DFT results

BAlAsBi (#156) was studied in PBE+D4, where its G_Hill equals 48.44 GPa, its Hill-averaged Young's modulus equals 118.7 GPa, its C11 equals 147.3 GPa, its C12 equals 39.39 GPa and its C13 equals 23.36 GPa.

Sn3Ge2Si (Cm) was studied in PET-MAD-S 1.6 (machine-learned potential), where its G_Hill equals 27.43 GPa, its Hill-averaged Young's modulus equals 69.85 GPa, its Poisson's ratio (Voigt–Reuss–Hill average) equals 0.273, its estimated Vickers hardness (empirical correlation) equals 4.142 GPa, its longitudinal wave velocity of the polycrystalline aggregate equals 4.120 km/s and its v_t (polycrystal) equals 2.301 km/s.

Within PET-OMAD-S+D3(BJ) (machine-learned potential), 1T-SnSSe is found to have a G_Hill of 22.75 GPa, a Hill-averaged Young's modulus of 57.98 GPa, a C11 of 116.1 GPa, a C12 of 38.11 GPa, a C13 of 27.19 GPa and a C33 of 36.54 GPa.

SiSn (P3m1) was studied in PW91, where its G_Hill equals 37.32 GPa, its Hill-averaged Young's modulus equals 91.67 GPa, its C11 equals 111.6 GPa, its C12 equals 32.63 GPa and its C13 equals 24.95 GPa.